First-principles data

With rev-vdW-DF2//r²SCAN+rVV10, we obtain for the reaction Hf(MeCp)2Me2 → Hf(MeCp)Me2* + MeCp* (Hf(MeCp)2Me2 = dimethylbis(methylcyclopentadienyl)hafnium) at a full inhibitor layer of butanethiol (bound by BuSH → C4H9S* + ½ H2; 5.7 per nm²), less one molecule per cell, on bare Ru(0001) (1.57 nm² cell) (remark: not checked against measurements; from a constrained structure, not a true saddle) a transition-state energy (relative to the separated reactants) of 5.24 eV, an activation barrier (from the adsorbed state) of 5.87 eV and a shift of the transition-state energy by the inhibitor (inhibited less uninhibited surface, each at its best site) of 7.60 eV.
With rev-vdW-DF2//r²SCAN+rVV10, we obtain for the reaction HfCp2Cl2 → Hf(C5H5)2Cl* + Cl* (HfCp2Cl2 = dichlorobis(cyclopentadienyl)hafnium) at a full inhibitor layer of butanethiol (bound by BuSH → C4H9S* + ½ H2; 6.1 per nm²), less one molecule per cell, on clean (110) surface of tungsten (1.48 nm² surface unit cell) (remark: not checked against measurements; from a constrained structure, not a true saddle; its electronic state is in doubt; the reference layer relaxed to a lower form) a transition-state energy (relative to the separated reactants) of 1.09 eV and an activation barrier (from the adsorbed state) of 1.65 eV.
Calculations on the reaction [C6H5N]H* + Y(MeCp)3 → [C6H5N]Y(MeCp)2* + MeCpH (Y(MeCp)3 = tris(methylcyclopentadienyl)yttrium) at a full inhibitor layer of aniline (bound by aniline + OH* → C6H6N* + H2O; 4.2 per nm²) on non-crystalline HfO$_{2}$ with 6.7 surface OH groups per square nanometer (1.19 nm² surface unit cell) with r²SCAN+rVV10 (remark: not checked against measurements; from a constrained structure, not a true saddle; one patch of a glass that a learned potential made) yield a transition-state energy (relative to the separated reactants) of 2.90 eV and an activation barrier (from the adsorbed state) of 3.77 eV.
Calculations on the reaction [C2H6N]* + Ru(cymene)(chd) → [C2H6N]Ru(cymene)* + chd (Ru(cymene)(chd) = (1,3-cyclohexadiene)(p-cymene)ruthenium) at a full inhibitor layer of bis(dimethylamino)dimethylsilane (bound by SiMe2(NMe2)2 → SiC4H12N* + C2H6N*; 1.1 per nm²), less one molecule per cell, on clean TiN(100) (1.78 nm² surface unit cell) with optB88-vdW//r²SCAN+rVV10 (remark: not checked against measurements; from a constrained structure, not a true saddle; its electronic state is in doubt) yield a transition-state energy (relative to the separated reactants) of 2.45 eV and an activation barrier (from the adsorbed state) of 3.94 eV.
Calculations on the reaction O-H* + Ru(tmm)(CO)3 → O-Ru(CO)3(tmm·H)* (Ru(tmm)(CO)3 = tricarbonyl(trimethylenemethane)ruthenium) at a full inhibitor layer of (dimethylamino)trimethylsilane (bound by SiMe3(NMe2) → SiC3H9* + C2H6N*; 0.7 per nm²) on dried amorphous SiO$_{2}$ surface exposing strained Si sites (free OH density 1.4 nm⁻²) (1.45 nm² surface unit cell) with rev-vdW-DF2//r²SCAN+rVV10 (remark: not checked against measurements; one patch of a glass that a learned potential made; the slab has a lower form) yield a transition-state energy (relative to the separated reactants) of 0.50 eV, an activation barrier (from the adsorbed state) of 1.09 eV, a shift of the transition-state energy by the inhibitor (inhibited less uninhibited surface, each at its best site) of 0.23 eV and a reaction energy (from the separated reactants to the adsorbed products) of -0.66 eV.
With r²SCAN+rVV10, we obtain for the reaction Mo(C6H6)2 → Mo(C6H6)* + C6H6* on clean (111) surface of copper (0.88 nm² surface unit cell) (remark: this method missed its lab check on barriers; a lower path may exist; a structure isn't fully relaxed; crowded by its periodic images) a transition-state energy (relative to the separated reactants) of 0.37 eV.